Within scalar-relativistic Hartree-Fock, a neutral Y atom interacting with a neutral Hg atom in vacuum (lowest-energy electronic solution found, vs. two non-interacting atoms) (remark: not checked against measurements) is found to have an interaction energy (0.35 Å apart) of 10556.2 eV, an interaction energy (0.4 Å apart) of 7277.0 eV, an interaction energy (0.45 Å apart) of 5103.1 eV, an interaction energy (0.5 Å apart) of 3628.8 eV, an interaction energy (0.6 Å apart) of 1978.2 eV and an interaction energy (0.7 Å apart) of 1161.0 eV.